Simulation summary

Q: What does r2SCAN give for CrPtRhV [I-4m2, No. 119]?
A: The electrons per atom (filled shells, V 3d) is 3.8, the band centre from the Fermi level (filled shells, V 3d) is -1.91 eV, the electrons per atom (filled shells, Cr 3d) is 5.0, the band centre from the Fermi level (filled shells, Cr 3d) is -1.98 eV, the electrons per atom (filled shells, Rh 4d) is 8.3 and the band centre from the Fermi level (filled shells, Rh 4d) is -2.92 eV.

Task: estimate the r2SCAN result for V11Al [Immm].
Answer: electrons per atom (filled shells, V 3d) 4.0, band centre from the Fermi level (filled shells, V 3d) -1.57 eV, electrons per atom (filled shells, Al 3p) 2.7 and band centre from the Fermi level (filled shells, Al 3p) -2.75 eV

Task: estimate the r2SCAN result for Au6Mg5Sc [Immm, No. 71].
Answer: electrons per atom (filled shells, Sc 3d) 2.0, band centre from the Fermi level (filled shells, Sc 3d) -2.69 eV, electrons per atom (filled shells, Au 5d) 9.8 and band centre from the Fermi level (filled shells, Au 5d) -5.09 eV

Task: estimate the r2SCAN+U result for K3FeO3 [C2/m].
Answer: electrons per atom (filled shells, K 3p) 5.9, band centre from the valence band top (filled shells, K 3p) -13.19 eV, electrons per atom (filled shells, Fe 3d) 5.8, band centre from the valence band top (filled shells, Fe 3d) -4.85 eV, electrons per atom (filled shells, O 2p) 5.2 and band centre from the valence band top (filled shells, O 2p) -1.77 eV